DFT results

GGA-PBEsol predicts that the (11-20) surface plane of RuCuAl$_{4}$ in R-3m (8.2 Å slab) has a work function of 4.48 eV. rev-vdW-DF2 predicts that a substitutional P impurity at the S site (next to 3 Ta) in WTaS$_{4}$ in P-6m2 (1-in-16 replacement) has a lattice parameter along the a axis of 3.247 angstrom, a length of lattice vector c of 12.27 angstrom, an average distance from the dopant site to its 3 nearest neighbors of 2.461 angstrom and a change in cell volume per atom of 0.090 %. r²SCAN gives a neutral Mo vacancy (site 2 of 2) in MoN in P63/mmc (32-atom cell, Mo-rich) a ΔE$_{f}$ of 0.03 eV. r²SCAN gives the (11-20) surface of Ga2AlSb3 in P3m1 (8.8 Å film) an E$_{surf}$ of 0.58 J/m^2.